PBE predicts that orthorhombic Ba2Er2Se3S2 (#36) has an energy of formation of -1.99 eV per atom.
r2SCAN+D4 predicts that rhombohedral GeAsTe (#160) has an energy of formation of -0.01 eV per atom.
r2SCAN predicts that HfNbF3 (Pmmm) has an energy of formation of -2.05 eV per atom.
r2SCAN predicts that tetragonal YTiGe (#129) has an energy of formation of -0.81 eV per atom.
HSE06 gives tetragonal NaPuBi2 (#123) an energy of formation of -0.55 eV per atom.
r2SCAN gives cubic LiSrCaAu (#216) an energy of formation of -0.37 eV per atom.
PBE gives orthorhombic CoBeB (#62) an energy of formation of -0.18 eV per atom.
r2SCAN+rVV10 gives trigonal Mn(CN2)2 (#164) an energy of formation of 0.28 eV per atom.
In the lab, CrF3 (R-3c) shows a formation enthalpy of -1159 kJ/mol, or -3.003 eV/atom (298 K). PBE predicts that hexagonal chromium trifluoride (CrF3) (#194) has an energy of formation of -2.57 eV per atom.
r2SCAN gives LiSc2SbTe2 (P-3m1) an energy of formation of -1.29 eV per atom.
r2SCAN gives tetragonal Lu4Ge2O (#139) an energy of formation of -1.39 eV per atom.
r2SCAN+U predicts that orthorhombic PdMoF8 (#46) has an energy of formation of -2.13 eV per atom.
r2SCAN+U+rVV10 gives monoclinic bismuth manganite (BiMnO3) (#7) an energy of formation of -1.68 eV per atom.
PBE predicts that rhombohedral Li14Mg2Si3 (#160) has an energy of formation of -0.16 eV per atom.
r2SCAN+rVV10 gives rhombohedral CsTlPb2F6 (#146) an energy of formation of -2.50 eV per atom.
r2SCAN+U gives Fe(SO4)F (C2/c) an energy of formation of -1.81 eV per atom.
r2SCANh predicts that orthorhombic copper chromate (CuCrO4) (#63) has an energy of formation of -1.35 eV per atom.
PBE predicts that tetragonal Ta2OsIrSb2 (#122) has an energy of formation of -0.23 eV per atom.
r2SCAN+rVV10 predicts that monoclinic Gd(OH)2Cl·H2O (#12) has an energy of formation of -1.86 eV per atom.
r2SCAN predicts that PuMnH8 (P4/nnc) has an energy of formation of -0.17 eV per atom.
r2SCAN gives rhombohedral SrLa3Al8 (#160) an energy of formation of -0.47 eV per atom.
PBEsol gives NaCu3S2 (P-42m) an energy of formation of -0.34 eV per atom.
r2SCAN gives rhombohedral Ba2GaTaO6 (#166) an energy of formation of -2.96 eV per atom.
r2SCAN gives Sm4Mg13Ni4Cd3 (Amm2) an energy of formation of -0.18 eV per atom.